GGA-PBEsol gives Sc5Ru3 in P6_3/mcm a shear modulus of 41 GPa and an E-modulus of 110 GPa.
r²SCAN predicts that AlVO4-type AlPO4 in P-1 has a shear modulus of 83 GPa and an E-modulus of 210 GPa. In the lab, AlPO4 (berlinite, P3121) shows a shear modulus of 33 GPa (single crystal, 298 K, isotropic average).
r²SCAN gives YZnGe in P6_3/mmc a shear modulus of 62 GPa and an E-modulus of 150 GPa.
r²SCAN gives V4GaC2 in Cmcm a shear modulus of 118.7 GPa and an E-modulus of 301 GPa.